First-principles data

the reaction RhCl(PF3)2* + Al* → Rh(PF3)2* + AlCl* on Rh(211) precovered with 5.6 Al per nm², 1.78 nm² cell | rev-vdW-DF2 (remark: this method missed its lab check on clean surfaces' barriers; the clean surface was searched harder than the layer; the clean surface's cell may differ in width; the clean surface's value is doubtful) | TS energy shift, covered minus clean surface, gas-referenced: 0.34 eV
elementary step MoF6* → MoF5* + F* on the Si termination of Mo3Si(110) at 14.8 nm⁻² H precoverage, lateral cell area: 1.35 nm² | RPBE//rev-vdW-DF2 (remark: it binds differently on the clean surface) | TS energy shift, covered minus clean surface, gas-referenced: -0.49 eV
the reaction Si2Cl6* → SiCl2SiCl3* + Cl* on Si-terminated NbSi2(10-12) precovered with 5.2 Br per nm², 1.53 nm² cell | rev-vdW-DF2 (remark: this method missed its lab check on clean surfaces' barriers; DFT didn't follow the whole path; it binds differently on the clean surface) | TS energy shift, covered minus clean surface, gas-referenced: 0.62 eV
reaction SiH3CH3* → CH3* + SiH3* on Si-terminated tetragonal MoSi2(112) precovered with 4.0 PF3 per nm², lateral cell area: 1.24 nm² | rev-vdW-DF2 (remark: this method missed its lab check on clean surfaces' barriers; the layer has a lower arrangement that the search missed; counts from the reactant's rearranged layer; the top may be too high, as its layer is in a higher form than the reactant's; the search may have missed a lower arrangement of the layer; the clean surface was searched harder than the layer; only an estimate, as no saddle converged; it binds differently on the clean surface) | TS energy shift, covered minus clean surface, gas-referenced: 0.63 eV
reaction RhCl3* → RhCl2* + Cl* on Si-terminated MnP-type RhSi(011) (axes b < a < c) precovered with 7.6 Cl per nm², lateral cell area: 1.58 nm² | RPBE//rev-vdW-DF2 (remark: the layer rearranges into a higher form than its reference, and a lower one may exist) | TS energy shift, covered minus clean surface, gas-referenced: 3.36 eV
the reaction CoCp2* → Co(cyclo[CCHCHCHCH])(Cp)* + H* on Co/Si-terminated CoSi(100) precovered with 6.4 Cl per nm², 1.56 nm² cell | RPBE//rev-vdW-DF2 (remark: it binds differently on the clean surface) | TS energy shift, covered minus clean surface, gas-referenced: 0.46 eV
the reaction N2H4* + F* → NH2NH* + HF* on Mo(321) precovered with 10.8 F per nm², 1.11 nm² cell | RPBE//rev-vdW-DF2 (remark: it binds differently on the clean surface) | TS energy shift, covered minus clean surface, gas-referenced: 1.94 eV
the reaction CH3OH* → CH2OH* + H* on Ru(0001) precovered with 1.9 (MeCp) per nm², 1.59 nm² cell | r²SCAN+rVV10//rev-vdW-DF2 (remark: the same calculation in rev-vdW-DF2 missed its lab check on clean surfaces' barriers; the clean surface's cell may differ in width) | TS energy shift, covered minus clean surface, gas-referenced: 0.18 eV